With DD-RSH-CAM, we obtain for a substitutional tellurium atom (Te(C)) in diamond (carbon) (remark: this charge state isn't settled) a closest tellurium–carbon distance, charge state +1 of 1.89 Å, an off-centre displacement of the Te atom at charge +1 of 0.13 Å, a closest tellurium–carbon distance, charge state 0 of 1.91 Å, an off-centre displacement of the Te atom at charge 0 of 0.22 Å, a closest tellurium–carbon distance, charge state -1 of 1.98 Å and an off-centre displacement of the Te atom at charge -1 of 0.58 Å.